Calculated properties

[r²SCAN+rVV10] CeSb2Te6Tl3 (C2/m): total magnetic moment per atom = 0.0 Bohr magnetons per atom
[r²SCAN+rVV10] NpPd2Rb2Se4 (C2/m): total magnetic moment per atom = 0.0 Bohr magnetons per atom
[r²SCAN+rVV10] Cl8Rb (C2/m): total magnetic moment per atom = 0.0 Bohr magnetons per atom
[r²SCAN+U+rVV10] Br6Cl2Fe2Hg (P-3): total magnetic moment per atom = 0.0 Bohr magnetons per atom
[r²SCAN+U+rVV10] CuI2O2Sr2 (I4/mmm): total magnetic moment per atom = 0.0 Bohr magnetons per atom
[r²SCAN] KO3Ru (R-3): total magnetic moment per atom = 0.0 Bohr magnetons per atom
[r²SCAN+U] Mg14CoVO16 (P4/mmm): total magnetic moment per atom = 0.0 Bohr magnetons per atom
[r²SCAN+U+rVV10] Br6CrInRb (P312): total magnetic moment per atom = 0.0 Bohr magnetons per atom
[r²SCAN] Cr4MgMnSe8 (F-43m): total magnetic moment per atom = 1.2 Bohr magnetons per atom
[r²SCAN+U] O6PuSr2V (P2_1/c): total magnetic moment per atom = 0.5 Bohr magnetons per atom
[r²SCAN+rVV10] Cl4CuPt (C2/c): total magnetic moment per atom = 0.0 Bohr magnetons per atom
[r²SCAN+U] Ra2NpO2(PO4)2 (C2/m): total magnetic moment per atom = 0.1 Bohr magnetons per atom
[r²SCAN] Gd3Mg2O14Sb3 (R-3m): total magnetic moment per atom = 0.3 Bohr magnetons per atom
[r²SCAN+U] Br6Cs2PuRb (P2_1/c): total magnetic moment per atom = 0.5 Bohr magnetons per atom
[r²SCAN] SrIn(PO4)2 (C2/m): total magnetic moment per atom = 0.1 Bohr magnetons per atom
[r²SCAN+U] CrNaO7P2 (P2_1/c): total magnetic moment per atom = 0.0 Bohr magnetons per atom
[r²SCAN] Ga4V2Zr3 (Pnma): total magnetic moment per atom = 0.0 Bohr magnetons per atom
[r²SCAN+rVV10] Ca2Cl9CuRb3 (C2/m): total magnetic moment per atom = 0.1 Bohr magnetons per atom
[r²SCAN] Co14IrNi (P4/mmm): total magnetic moment per atom = 1.7 Bohr magnetons per atom
[r²SCAN+U+rVV10] Br6NaNiRb2 (R-3m): total magnetic moment per atom = 0.0 Bohr magnetons per atom
[r²SCAN+U] Br6KPu (R-3): total magnetic moment per atom = 0.0 Bohr magnetons per atom
[r²SCAN+rVV10] La2PuSe4Th (P2/m): total magnetic moment per atom = 0.0 Bohr magnetons per atom
[r²SCAN] CrGa4Ru5 (P4/mmm): total magnetic moment per atom = 0.0 Bohr magnetons per atom
[r²SCAN] Pt4Si3TiY2 (P-4m2): total magnetic moment per atom = 0.0 Bohr magnetons per atom
[r²SCAN+rVV10] Ce4ZnSe3 (Pm-3m): total magnetic moment per atom = 0.3 Bohr magnetons per atom
[r²SCAN] EuO6SbSr2 (R-3): total magnetic moment per atom = 0.6 Bohr magnetons per atom
[r²SCAN+rVV10] PuBr4 (C2/c): total magnetic moment per atom = 0.8 Bohr magnetons per atom
[r²SCAN+U] O29V12 (P-1): total magnetic moment per atom = 0.0 Bohr magnetons per atom
[r²SCAN] NaLiReF6 (P-31c): total magnetic moment per atom = 0.3 Bohr magnetons per atom
[r²SCAN] AsPdV6 (Pm-3): total magnetic moment per atom = 0.4 Bohr magnetons per atom
[r²SCAN] Ni9TiV2 (P4/mmm): total magnetic moment per atom = 0.0 Bohr magnetons per atom
[r²SCAN] ordered Ba0.875Sr0.0625Ca0.0625 (P4/mmm): total magnetic moment per atom = 0.0 Bohr magnetons per atom